Calculated properties

Formula; Space group; System; Method; Maximum distance from C to its first-shell neighbors [Å]; Relative volume variation [%]
LiC; Immm; at 8 GPa; r²SCAN; 1.245; -13.64